Simulation summary

aqueous-phase Si–C bond cleavage by H2O in a Si(OSiH3)2(OH)-CH3 cluster model of low-k organosilicate glass, 3 additional explicit water molecules, pure water, associative mechanism | ωB97M-V/C-PCM//B3LYP-D4 (remark: this method missed its lab check) | effective activation Gibbs energy at 25 °C (maximum rise above the lowest preceding minimum, reactants included): 211.6 kJ/mol | log10 of the per-bond transition state theory rate in s⁻¹ at 25 °C in pure H2O: -24.3